Simulation summary

compound; case; theory; remark; result
gas-phase reaction MoFCl4 → MoCl4 + F; -; ωB97M(2)//PBE0-D3(BJ); -; bond dissociation enthalpy at 298 K 326.2 kJ mol⁻¹
gas-phase reaction SnCl4(NH2Me) → SnCl4 + MeNH2; -; r²SCAN-D4//PBE0-D3(BJ); not checked against measurements; bond dissociation enthalpy at 298 K 81.8 kJ mol⁻¹
gas-phase reaction AlMe2Cl → AlMeCl + Me; -; ωB97M-V//PBE0-D3(BJ); not checked against measurements; "bond dissociation enthalpy at 298 K 356.0 kJ mol⁻¹; Δ_rG (298 K, 1 bar) 311 kJ mol⁻¹; Δ_rG (500 K, 1 bar) 279 kJ mol⁻¹; Δ_rG (700 K, 1 bar) 248 kJ mol⁻¹"
gas-phase reaction IrBr2 → IrBr + Br; -; CCSD(T)//PBE0-D3(BJ); "not checked against measurements; spin-orbit coupling is treated only roughly"; bond dissociation enthalpy at 298 K 336.6 kJ mol⁻¹
gas-phase reaction Fe(CO)4(CNMe) → Fe(CO)3(CNMe) + CO; CNMe: methyl isocyanide; r²SCAN-D4//PBE0-D3(BJ); "this method missed its lab check; a ground state's spin is unsure"; bond dissociation enthalpy at 298 K 184.8 kJ mol⁻¹
the gas-phase reaction B(NHMe)3 → B(NHMe)2 + NHMe; -; ωB97M(2)//PBE0-D3(BJ); not checked against measurements; bond dissociation enthalpy at 298 K 496.8 kJ mol⁻¹
gas-phase reaction BH2(OEt) → BH(OEt) + H; -; r²SCAN-D4//PBE0-D3(BJ); not checked against measurements; bond dissociation enthalpy at 298 K 414.3 kJ mol⁻¹
gas-phase reaction ZrI(OMe)3 → ZrI(OMe)2 + OMe; -; ωB97M(2)//PBE0-D3(BJ); not checked against measurements; bond dissociation enthalpy at 298 K 475.8 kJ mol⁻¹
gas-phase reaction SbCl2(NiPr2) → SbCl2 + NiPr2; -; ωB97M-V//PBE0-D3(BJ); not checked against measurements; "bond dissociation enthalpy at 298 K 232.0 kJ mol⁻¹; Δ_rG (298 K, 1 bar) 173 kJ mol⁻¹; Δ_rG (500 K, 1 bar) 131 kJ mol⁻¹; Δ_rG (700 K, 1 bar) 90 kJ mol⁻¹"
gas-phase reaction BCl(OiPr)2 → B(OiPr)2 + Cl; -; ωB97M-V//PBE0-D3(BJ); not checked against measurements; "bond dissociation enthalpy at 298 K 524.4 kJ mol⁻¹; Δ_rG (298 K, 1 bar) 482 kJ mol⁻¹; Δ_rG (500 K, 1 bar) 452 kJ mol⁻¹; Δ_rG (700 K, 1 bar) 422 kJ mol⁻¹"
gas-phase reaction ZnH(OH) → ZnH + OH; -; CCSD(T)//PBE0-D3(BJ); not checked against measurements; bond dissociation enthalpy at 298 K 440.1 kJ mol⁻¹
gas-phase reaction Li(tfac) → Li + tfac; tfac: trifluoroacetylacetonato; ωB97M(2)//PBE0-D3(BJ); not checked against measurements; bond dissociation enthalpy at 298 K 497.9 kJ mol⁻¹
gas-phase reaction SiH4 → SiH3 + H; -; PBE0-D3(BJ); -; "bond dissociation enthalpy at 298 K 365.3 kJ mol⁻¹; reaction entropy at a temperature of 298 K and a pressure of 1 bar 127 J/(mol K)"
gas-phase reaction P(OSiMe3)3 → P(OSiMe3)2 + OSiMe3; -; CCSD(T)//PBE0-D3(BJ); not checked against measurements; bond dissociation enthalpy at 298 K 462.2 kJ mol⁻¹
gas-phase reaction MoCl5(OiPr) → MoCl5 + OiPr; -; ωB97M(2)//PBE0-D3(BJ); not checked against measurements; bond dissociation enthalpy at 298 K 220.5 kJ mol⁻¹
gas-phase reaction Ti(CF3)(OMe)3 → Ti(CF3)(OMe)2 + OMe; -; CCSD(T)//PBE0-D3(BJ); "not checked against measurements; a species has a lower, rearranged form"; bond dissociation enthalpy at 298 K 414.8 kJ mol⁻¹